Computed values

potassium neptunium fluoride KNpF₅ (C2/c, No. 15) | r²SCAN | Np–F nearest-neighbor distance: 2.11 angstrom | K–F nearest-neighbor distance: 2.59 angstrom